Calculated properties

1. rocksalt strontium oxide(110) surface, 5.4 Å film: HSE06@PBE IP 4.0 eV
2. 2H-WSe2 [P63/mmc], As substituting for Se, 1 in 16: PBE (remark: doubtful: it includes the strain energy of another functional's geometry) ΔE_sub 1.5 eV
3. C1 Si5 [No. 156], P dopant on a C site (PC), 1 in 4: r2SCAN density of states N(E) averaged over approximately E_F ± 0.4 eV 0.089 states/eV per atom
4. Cl1 K1 O3, (010)-oriented film, about 8 Å thick: HSE06@PBE CBM depth below vacuum 1.0 eV